DFT results

N vacancy near the interface of SiO2 on Si3N4 (model 2), d = 4.9 Å from interface 2 into a-Si3N4, local coordination 3 × Si; HSE06 (remark: one site in one model; this method missed its lab check); ε(+1/-1) − E_VBM, a-Si3N4: 2.38 eV; conduction band minimum of amorphous Si3N4 minus the (+1/-1) charge transition level: 2.06 eV; ε(+1/-1) − E_VBM, a-SiO2: 4.99 eV; conduction band minimum of amorphous SiO2 minus the (+1/-1) charge transition level: 2.48 eV
vacancy on the Ga site near the interface of Si3N4 on both polar surfaces of Al0.25Ga0.75N, 3.2 Å into the Al0.25Ga0.75N from interface 1, the metal face, (0001), of Al0.25Ga0.75N against Si3N4, site bonded to 4 N; HSE06 (remark: one site in one model; this method missed its lab check); ε(-1/-2) − E_VBM, a-Si3N4: 1.13 eV; conduction band minimum of amorphous Si3N4 minus the (-1/-2) charge transition level: 3.31 eV; -2/-3 CTL relative to the Al0.25Ga0.75N VBM: 2.37 eV; CTL (-2/-3) depth below the Al0.25Ga0.75N CBM: 1.35 eV; ε(-2/-3) − E_VBM, a-Si3N4: 1.59 eV; conduction band minimum of amorphous Si3N4 minus the (-2/-3) charge transition level: 2.85 eV
H interstitial at Si3N4/polar GaN interfaces, 4.9 Å into GaN from interface 2, N face (000-1) of GaN against Si3N4, bonded to 1 N at charge +1 and to 3 Ga at charge -1; HSE06 (remark: one site in one model; one charge is only metastable; this method missed its lab check); ε(+1/-1) − E_VBM, a-Si3N4: 2.98 eV; conduction band minimum of amorphous Si3N4 minus the (+1/-1) charge transition level: 1.46 eV